DFT results

CaHfGeO₅ (C2/c, no. 15), point defect Cl_O (site 1 of 3), 1 in 20
functional: DFT (PBEsol)
substitutional energy: 3.93 eV

inverse spinel dicobalt titanate (Imma, no. 74), point defect Zr_Ti, 1 in 4
functional: r2SCAN+rVV10
remark: not the ground state
substitutional energy: -0.43 eV